DFT results

Crystal	Symmetry	System	Method	Remark	Isotropic component of the tin-119 hyperfine tensor [MHz]	Axial hyperfine parameter b(¹¹⁹Sn) in A∥ = a + 2b [MHz]
rutile SnO2	P4_2/mnm	Al dopant on a Sn site (Al_Sn), charge +1, spin 1, about C1 symmetry, nucleus: Sn with 6 O at 2.06 to 2.11 Å, 3.64 Å from the atom with the most spin, mean of 2 alike	r²SCAN on HSE06 geometries	the isotropic part lacks core polarization	22.7	0.38